Task: estimate the PBEsol on HSE06 geometries result for Ca on Al's site next to interstitial H in wurtzite AlN (P63mc) (charge +1, spin 1/2, about C1 symmetry, nucleus: N with 3 Al at 1.90 to 1.94 Å and 1 Ca at 2.24 Å, with the most spin).
Answer: a_iso(¹⁴N) 14.5 MHz, axial part b of the ¹⁴N hyperfine interaction (A∥ = a_iso + 2b) 24.9 MHz, e²Qq/h (¹⁴N) 3.32 MHz and Voronoi spin population of the atom 0.534 electrons

Task: estimate the r2SCAN on HSE06 geometries result for a substitutional Au impurity at the Ga site (Au_Ga) in GaN (charge -1, spin 1/2, about C3v symmetry, nucleus: N with 3 Ga at 1.88 to 1.90 Å and 1 Au at 2.22 Å, 2.22 Å from the atom with the most spin, mean of 3 alike) (remark: in a test radical the isotropic part was over 25% off the all-electron value).
Answer: a_iso(¹⁴N) 4.83 MHz and axial part b of the ¹⁴N hyperfine interaction (A∥ = a_iso + 2b) 3.29 MHz

Task: estimate the DD-PBE0 on HSE06 geometries result for a B-on-N antisite next to a substitutional C impurity at the N site (B_N–C_N) in h-BN (P63/mmc, no. 194) (at the measured lattice, charge 0, spin 1/2, about C1 symmetry, nucleus: N with 3 B at 1.47 to 1.48 Å, 2.76 Å from the atom with the most spin).
Answer: a_iso(¹⁴N) 2.13 MHz, axial part b of the ¹⁴N hyperfine interaction (A∥ = a_iso + 2b) 1.11 MHz and Voronoi spin population of the atom 0.018 electrons

Task: estimate the PBEsol on HSE06 geometries result for Al on Si's site next to B on Si's site in Si2N2O (Cmc21) (charge -1, spin 1/2, about C1 symmetry, nucleus: N with 1 B at 1.62 Å, 1 Si at 1.77 Å and 1 Al at 1.90 Å, with the most spin).
Answer: a_iso(¹⁴N) 16.8 MHz, axial part b of the ¹⁴N hyperfine interaction (A∥ = a_iso + 2b) 30.2 MHz, e²Qq/h (¹⁴N) 3.35 MHz and Voronoi spin population of the atom 0.648 electrons

Q: What does HSE06 give for interstitial Rh in β-Si3N4 (P63/m) (charge +2, spin 1/2, about Ci symmetry, nucleus: N with 3 Si at 1.75 to 1.76 Å and 1 Rh at 2.49 Å, 2.49 Å from the atom with the most spin, mean of 2 alike)?
A: The a_iso(¹⁴N) is 16.2 MHz, the axial part b of the ¹⁴N hyperfine interaction (A∥ = a_iso + 2b) is 5.38 MHz, the e²Qq/h (¹⁴N) is -1.26 MHz, the quadrupole asymmetry parameter is 0.27, the Voronoi spin population of the atom is 0.095 electrons and the spin-up minus spin-down s occupation in the atom's PAW sphere is 0.006 electrons.

Q: What does r2SCAN on HSE06 geometries give for a substitutional N impurity at the O site next to a substitutional W impurity at the Hf site (N_O–W_Hf) in HfZrO4 (Pc, no. 7) (polar orthorhombic phase, Hf and Zr in alternate (001) planes, charge 0, spin 1/2, on the O site with 2 Hf and 1 Zr at a mean 2.11 Å, about C1 symmetry, nucleus: N with 1 W at 1.77 Å, 1 Hf at 2.26 Å and 1 Zr at 2.33 Å, part of the defect, 1.77 Å from the atom with the most spin) (remark: in a test radical the isotropic part was over 25% off the all-electron value)?
A: The a_iso(¹⁴N) is -4.23 MHz and the axial part b of the ¹⁴N hyperfine interaction (A∥ = a_iso + 2b) is 1.40 MHz.